DFT results

a-In-Zn-O (cation ratio In:Zn = 1:3), Zn atom (bonded to 4 O; 2.97 Å from the defect) at interstitial H (charge -1; as a hydroxyl; nearest metals Zn at 2.4 Å, Zn at 2.4 Å, Zn at 2.7 Å, Zn at 2.8 Å and Zn at 2.9 Å) by HSE06 on r²SCAN geometries (remark: such values missed their lab check; a learned potential made the glass; it may ionize in a larger cell; metals trap two of the electrons, and in HSE06 such forms are almost never as stable as charge +1; includes a lasting rearrangement of the glass) -> ⁶⁷Zn C_Q -16.4 MHz